Calculated properties

Crystal, Space group, Theory, Result
hexagonal Ce3BeCrS7, P63, r²SCAN, shortest Be–S bond length 2.10 Å; shortest Cr–S bond length 2.42 Å; shortest Ce–S bond length 2.77 Å
orthorhombic Ca3PbS4, Pmmm, r²SCAN, shortest Ca–S bond length 2.82 Å; shortest Pb–S bond length 2.89 Å
monoclinic C15H10CsNO5, P21, r2SCAN+rVV10, shortest O–H bond length 1.00 Å; shortest C–H bond length 1.08 Å; shortest C–O bond length 1.22 Å; shortest C–C distance 1.38 Å; shortest C–N bond length 1.40 Å; shortest Cs–O bond length 2.93 Å
triclinic YAg2CuF8, P-1, r2SCAN+U, shortest Cu–F bond length 1.87 Å; shortest Y–F bond length 2.21 Å; shortest Ag–F bond length 2.23 Å